Calculated properties

anatase TiO2:Al,V (1 Al and 1 V at Ti sites, 16-formula-unit cell), lowest arrangement found, stress-free, space group Pm / DD-PBE0 on r2SCAN+rVV10 geometries (remark: not checked against measurements) / calculated band-gap energy 3.25 eV
a-InZnO (In:Zn = 1:5), Zn atom (neighbours O at 1.94, 2.00 and 2.01 Å; H at 1.74 Å; nearest metal Zn at 2.74 Å; 1.74 Å from the defect) at an O vacancy holding one H (charge +1; as H on metal; the missing O was bonded to 2 In and 1 Zn; nearest metals Zn at 2.0 Å, In at 2.1 Å, In at 2.5 Å, Zn at 2.8 Å and Zn at 3.2 Å) / DFT-r2SCAN (remark: not checked against measurements; a learned potential made the glass; without the cell's charged background, about 0.2 eV higher per unit of positive charge; with the core hole its sign may differ) / initial-state chemical shift of the Zn 1s binding energy from its mean in the defect-free film 0.58 eV / initial-state contribution to the Zn 1s binding energy shift, referenced to the same atom with no defect present 0.74 eV
In-Ga-Zn oxide (amorphous, 2:3:1 metal atomic ratio), Zn atom (bonded to 4 O; 3.27 Å from the defect) at an O vacancy (charge +2; the missing O was bonded to 2 In and 1 Ga; nearest metals In at 2.1 Å, In at 2.4 Å, Ga at 2.8 Å, Ga at 3.1 Å and Zn at 3.3 Å) / LAK on r2SCAN geometries (remark: such values missed their lab check; a learned potential made the glass; includes a lasting rearrangement of the glass) / electric quadrupole interaction constant C_Q(⁶⁷Zn) 22.9 MHz
uncovered (110) face of tantalum, Cl atom (in ClW; bonded to W) of reacted WCl5 (split into ClW (on Ta) and 4 × Cl (on Ta)), coverage 0.81 per nm² / r2SCAN on r2SCAN+rVV10 geometries (remark: other products may be lower) / net Bader charge of the chlorine atom in the ground state -0.59 e / Bader atomic charge q(Cl) in the core-hole final state, hole charge counted 0.00 e / adsorbate's uptake of Bader electrons in response to core ionisation (overstates the charge transfer) 0.90
gaseous NbPhF4, name: tetrafluoro(phenyl)niobium / binary-encounter-Bethe (BEB) theory on Hartree-Fock orbitals with an ωB97M-V threshold (remark: not checked against measurements) / total ionization cross section at an incident electron energy of 10 eV 0.0501 Å² / total ionization cross section at an incident electron energy of 12 eV 0.637 Å² / total ionization cross section at an incident electron energy of 15 eV 1.70 Å² / total ionization cross section at an incident electron energy of 20 eV 4.37 Å² / total ionization cross section at an incident electron energy of 30 eV 10.1 Å² / total ionization cross section at an incident electron energy of 50 eV 15.7 Å²
AbC/AbC-stacked ZrSSe over SnS2 (S, Zr and Se planes from the bottom up), sites lettered from the bottom, anions in capitals, strained to a common lattice / HSE06 on r2SCAN+rVV10 geometries (remark: not checked against measurements) / Γ-point valence band edge referenced to the upper vacuum level -6.381 eV / contribution of layer 1 from the bottom to the valence band maximum 0.00 % / contribution of layer 2 from the bottom to the valence band maximum 100 % / E_CBM at M w.r.t. the vacuum above the top surface -5.161 eV / fraction of the CBM probability density in layer 1 from the bottom 35 % / fraction of the CBM probability density in layer 2 from the bottom 65 %
aqueous conversion of [In(C3H2O4)3]³⁻ (octahedral, singlet, ligand bound by 6 carboxyl O) to [In(C3H2O4)3(H2O)]³⁻ (octahedral, singlet, ligand bound by 5 carboxyl O), balanced by liquid water; ligand, in any protonation state: malonate / PBE0-D3(BJ)/SMD//B3LYP-D4 with no outer waters (remark: not checked against measurements) / Gibbs energy change under standard-state conditions at 25 °C 27.0 kJ/mol
In-Ga-Zn oxide (amorphous, 4:1:1 metal atomic ratio), Zn atom (bonded to 4 O; 3.10 Å from the defect) at an O vacancy holding one H (charge -1; as H on metal; the missing O was bonded to 1 In and 2 Ga; nearest metals Ga at 1.6 Å, In at 1.7 Å, Ga at 2.1 Å, In at 3.5 Å and In at 3.6 Å) / DFT-r2SCAN (remark: such values missed their lab check; a learned potential made the glass; it may ionize in a larger cell; metals trap two of the electrons, and in HSE06 such forms are almost never as stable as charge +1; the sign means little, as η is near 1) / electric quadrupole interaction constant C_Q(⁶⁷Zn) -21.4 MHz / EFG asymmetry parameter η 0.92
periclase (MgO), arsenic interstitial (As_i), charge -1, no free-carrier scattering, 1e20 defects/cm³ / PBEsol (partly with r2SCAN force constants) + T-matrix and Boltzmann transport (remark: the same calculation in r2SCAN missed its lab check on dopants that give free carriers; the defect's scattering is probably a little low) / mean phonon-defect scattering rate at 2 THz (force-constant perturbation only) 29 ns⁻¹ / mean phonon-defect scattering rate at 3 THz (force-constant perturbation only) 330 ns⁻¹ / mean phonon-defect scattering rate at 4 THz (force-constant perturbation only) 550 ns⁻¹ / mean phonon-defect scattering rate at 6 THz (force-constant perturbation only) 330 ns⁻¹ / mean phonon-defect scattering rate at 8 THz (force-constant perturbation only) 250 ns⁻¹ / mean phonon-defect scattering rate at 12 THz (force-constant perturbation only) 360 ns⁻¹
parallel-plate capacitor of wurtzite-type Al0.67Sc0.33N(0001) with both W(110) plates grounded, 8 cation planes thick, ordered alloy with zigzag chains of the rarer cation, bcc W strained to fit the film, abrupt single-domain model, with 1 N added for each outermost cation at its top interface, polarized toward the top interface / PBEsol with a finer k-mesh on r2SCAN+rVV10 geometries (remark: the same calculation in HSE06 missed its lab check) / Schottky barrier for electrons ΦBn (P away from the contact) 0.79 eV / electron barrier Φe at the interface with positive bound polarization charge 1.62 eV / φBp at the interface where P points from the electrode into the film 2.11 eV / hole Schottky barrier height with polarization pointing toward the interface 1.28 eV
fluorinated α-Al2O3(0001), with 15.3 bridging F per nm², band of the Al-F stretch of F bonded to two Al (mixed with the symmetric Al-F stretch of F bonded to two Al; motion of the slab's own bonds; 20 modes per cell), 1.4 nm² cell / DFT-PBEsol (remark: not checked against measurements; rough, from few k-points) / infrared intensity per cell, sum of the two in-plane polarizations 2000 km/mol
gaseous VS, name: vanadium monosulfide / binary-encounter-Bethe (BEB) theory on G0W0 levels//ωB97X-D3(BJ) (remark: not checked against measurements) / maximum total electron-impact ionization cross section 9.56 Å² / incident electron energy at maximum ionization cross section 62 eV
parallel bilayer of GaSe-type AlS in AbbA BccB stacking, sites lettered from the bottom, anions in capitals / rev-vdW-DF2 (remark: not checked against measurements) / VBM relative to the vacuum level above -6.201 eV / EC − E_vac,top -4.372 eV
first transition state in the aqueous cleavage of the Si-O bond of Si(CH2SiH3)(OH)2-OSiH3 (a cluster model of a low-k film or a silane's monolayer) by water (helped by H3PO4), 3 further explicit waters, etchant at 1 mol/L, associative path; at this point: Si-O forms and 3 H transfers / ωB97M-V/SMD//B3LYP-D4 / Wiberg bond index of the Si–O bond to the leaving group 0.46 / intrinsic atomic orbital partial charge on the central silicon atom 1.78 e / leaving-oxygen IAO charge -0.89 e / Wiberg bond order of the Si–O bond being formed 0.32
ZrO2 in No. 137, (1 0 1) surface plane, tetragonal structure, 17.8 Å slab, cut between atomic planes 1.17 Å apart, with O outermost on both sides, reconstructed in a cell of 3.60 × 12.70 Å, for the Zr atom 1.01 Å below the outermost atom / DFT-r2SCAN / net Bader charge 2.66 e / shortest zirconium-oxygen distance 1.992 angstrom
gaseous MoO(OH)2, name: dihydroxooxomolybdenum / G0W0@ωB97X-D3(BJ)//ωB97X-D3(BJ) (remark: not checked against measurements; a ground state's spin is unsure) / BE of occupied level 7 (levels counted from the highest, degeneracies grouped) 13.1 eV / BE of occupied level 8 (levels counted from the highest, degeneracies grouped) 13.5 eV / BE of occupied level 9 (levels counted from the highest, degeneracies grouped) 13.9 eV / BE of occupied level 10 (levels counted from the highest, degeneracies grouped) 14.2 eV / BE of occupied level 11 (levels counted from the highest, degeneracies grouped) 17.1 eV / BE of occupied level 12 (levels counted from the highest, degeneracies grouped) 17.4 eV